## orthorhombic Na2PtO2(001)/orthorhombic perovskite YScO3(001), fit 2
r2SCAN+rVV10 with HSE06 band edges results
valence offset (film less substrate): 0.992 eV
conduction offset (film less substrate): -2.12 eV

## trigonal MgI2(0001)/orthorhombic CuSbS2(001)
r2SCAN+rVV10 with HSE06 band edges results
valence offset (film less substrate): -1.77 eV
conduction offset (film less substrate): 0.728 eV

## Th3P4-type Th3Sb4(110)/monoclinic SrAl4O7(001)
r2SCAN+rVV10 with HSE06 band edges results
valence offset (film less substrate): 4.55 eV
conduction offset (film less substrate): -0.910 eV

## orthorhombic GdAlO3(001)/rhombohedral CaCN2(01-12)
r2SCAN+rVV10 with HSE06 band edges results
remark: 4f levels left out
valence offset (film less substrate): -1.05 eV
conduction offset (film less substrate): 0.928 eV